Computed values

Compound, Symmetry, Functional, Average electron effective mass [m₀]
Cs2Sn2Cl3Br3, Amm2, DFT (LDA), 0.19
Cs2ZnS2O6, "R-3m, no. 166", DFT (PBEsol), 0.52
YSc3Si6N8O6, Cm, DFT (PBEsol), 1.01
ScBS2O, "Cc, no. 9", DFT (PBE), 1.88